DFT results

β-Si₃N₄ (0001) with surface densities of 6.0 nm⁻² for NH₂ and 6.0 nm⁻² for NH, surface N atom (bonded to H and Si, and to Hf of the adsorbate; accepting an H bond from N; 0.1 Å above the adsorbate-free surface's top heavy atom) beside the adsorbed product of the step N-Hf(NH2)(NMe2)2* + NH3 → N-Hf(NH2)2(NMe2)* + HNMe2 (earlier: Hf(NMe2)4 binds at N-H and loses NMe2 as HNMe2, then NH3 replaces the grafted group's NMe2 with NH2, releasing HNMe2), adsorbed at a surface density of 0.67 × 10¹⁴ per cm²; r²SCAN on r²SCAN+rVV10 geometries (remark: the product may have lower forms); Bader charge of N (ground state) -1.81 e; Bader charge of N (with the core hole, counting its charge) -1.47 e